According to HSE06, the (010) surface of Ag2Al (P21/m) (6.0 Å film) (remark: doubtful: it includes the strain energy of another functional's geometry) has a surface energy of 0.95 J/m2. At the r2SCAN+rVV10 level, FeN2 (Pnnm, #58) shows a density of states within about 0.2 eV of the Fermi level of 0.531 states/eV per atom. At the r2SCAN level, ordered Sr0.25Ca0.75Se (Imma, #74) shows a hole mass (harmonic mean over directions) of 0.441 m_e. At the PBEsol level, an YMn2Si(11-20) slab (R3m, #160) (5.8 Å thick layer) (remark: doubtful) shows a net magnetic moment of 0.52 μB/atom. According to vdW-DF2, the (10-10) surface of Mn3Rh2Pt (P-3m1) (3.7 Å film) has a net magnetic moment of 2.17 μB/atom. At the r2SCAN level, a (100)-cut slab of BaRh2GeP (t ≈ 8 Å, outermost Rh atoms replaced with Ir) shows a computed band gap of 0.00 eV. At the HSE06+D3 level, a sheet of In2Ga6Se7S (Cm) (1 layer) shows a computed band gap of 2.67 eV. According to LDA, the Ti_Al[0] defect (next to 8 Al and 4 Mo) in Ti2MoAl5 (P4/mmm, #123) (periodic cell with 32 atoms) has a density of states within about 0.4 eV of the Fermi level of 0.734 states/eV per atom. According to HSE06, P substituting for C (next to 6 Ti) in ZrTi3C2 (P-3m1) (1 in 12) has a substitution energy of -0.27 eV. At the HSE06 level, the V_Te[0] defect (site 2 of 2) in a sheet of Mo2SSeTe2 (periodic cell with 36 atoms) (remark: doubtful) shows an electron affinity of 4.14 eV. According to HSE06, the As_Ge defect (site 1 of 6) in Ge11Si (C2, #5) (sublattice concentration 1/44) (remark: doubtful) has a substitution energy of 0.84 eV. At the r2SCAN level, the V_Ba[0] defect (site 2 of 2) in Ba6S5Te (C2/m, #12) (periodic cell with 36 atoms) (remark: doubtful) shows a largest spin moment on one atom of 0.551 μB. According to PBEsol, a neutral Se vacancy in Ag3SeF2 (Immm) (30-atom cell) has a density of states within about 0.4 eV of the Fermi level of 0.201 states/eV per atom. At the SG4 level, a KScO2(11-20) slab (P6_3/mmc, #194) (6.4 Å thick layer) (remark: doubtful: it includes the strain energy of another functional's geometry) shows a surface energy of 0.85 J/m2. According to HSE06, the Ru_Be[0] defect (site 1 of 2) in Be2Ru (P6_3/mmc, #194) (periodic cell with 36 atoms) has a density of states within about 0.4 eV of the Fermi level of 0.488 states/eV per atom. At the PBEsol level, ZnGa2SeTe3 (P1, #1) shows a volume of 28.1 Å³/atom. At the EV93 level, a neutral Nb-on-V antisite in VNbO4 (P-6m2) (24-atom cell) shows a density of states within about 0.4 eV of the Fermi level of 0.487 states/eV per atom, a spin polarisation near the Fermi level of -14.79 %, a net spin moment of the cell of 3.333 μB and a largest spin moment on one atom of 0.958 μB. According to BLYP, a (010)-cut slab of Pt5In (film thickness ~12 Å) has a density of states within about 0.2 eV of the Fermi level of 0.966 states/eV per atom. According to r2SCAN, Ca2SrFeO6 (I4/m) (remark: doubtful) has a volume of 13.0 Å³/atom. At the BEEF-vdW level, Nb3S4 (P63/m) shows a density of states within about 0.4 eV of the Fermi level of 0.408 states/eV per atom. According to PBEsol, MgY2Te4 (C2/m, #12) has a bulk modulus of 37 GPa. At the SG4 level, a neutral Y vacancy in Y2PtNi3Si4 (P-4m2) (30-atom cell, from the pure elements) (remark: doubtful: it includes the strain energy of another functional's geometry) shows a formation energy of 5.16 eV. According to r2SCAN+rVV10, the Pb_Mo defect (site 4 of 4) in W5Mo7 (P2/m, #10) (sublattice concentration 1/14) has a density of states within about 0.4 eV of the Fermi level of 0.515 states/eV per atom. According to r2SCAN+rVV10, a Sr4Mg3Al(110) slab (P4/mmm, #123) (5.7 Å thick layer) has a density of states within about 0.2 eV of the Fermi level of 0.872 states/eV per atom.